AlHf3C (Cmcm, no. 63) / r²SCAN / net magnetization: 0.00 μB/atom
Bi4Ra8O17 (Cm, no. 8) / r²SCAN / net magnetization: 0.00 μB/atom
RhCr8 (I4/mmm, no. 139) / r²SCAN / net magnetization: 0.00 μB/atom
Ag2SrSiS4 (I222, no. 23) / r²SCAN+rVV10 / net magnetization: 0.00 μB/atom
Bi8Se3 (R-3m, no. 166) / HSE06+D3 / net magnetization: 0.00 μB/atom
Pb13Rh4Sr3 (Pm-3n, no. 223) / r²SCAN / net magnetization: 0.00 μB/atom
ScCrO3 (Pnma) / HSE06 / net magnetization: 0.00 μB/atom
Co2Ho2GeC (Immm, no. 71) / r²SCAN (remark: 4f moments left out) / net magnetization: 0.00 μB/atom
orthorhombic barium metasilicate / r²SCAN / net magnetization: 0.00 μB/atom
InMg2CuSe4 (I-42m, no. 121) / r²SCAN+rVV10 / net magnetization: 0.00 μB/atom
stannite CuZn2GaSe4 (I-42m) / HSE06 / net magnetization: 0.00 μB/atom
LiMoS2 (P-1) / r²SCAN+rVV10 / net magnetization: 0.00 μB/atom
MgCaBaP2 (Cmc21, no. 36) / r²SCAN+rVV10 / net magnetization: 0.00 μB/atom
Mn2SbO6As (Pnma, no. 62) / r²SCAN+U / net magnetization: 0.00 μB/atom
ZnCo3B2 (C2/m, no. 12) / r²SCAN / net magnetization: 0.00 μB/atom
CuZr2GeSi3 (Cmcm, no. 63) / r²SCAN / net magnetization: 0.00 μB/atom
melilite-type CuBa2Ge2O7 / r²SCAN+U / net magnetization: 0.00 μB/atom
La3NiSn2 (Pnma) / r²SCAN (remark: the magnetic order is undecided) / net magnetization: 0.16 μB/atom
K2BiF5 (Pnma) / r²SCAN+rVV10 / net magnetization: 0.00 μB/atom
TiNi (titanium nickelide) (I4/mmm, no. 139) / r²SCAN / net magnetization: 0.00 μB/atom
AlCdSbS (Pca21, no. 29) / r²SCAN+rVV10 / net magnetization: 0.00 μB/atom
cubic CaZrF6 (Fm-3m) / r²SCAN / net magnetization: 0.00 μB/atom
α-tristrontium phosphate (R-3m, no. 166) / HSE06 / net magnetization: 0.00 μB/atom
ScAlO3 (scandium orthoaluminate) (Pm-3m, no. 221) / HSE06 / net magnetization: 0.00 μB/atom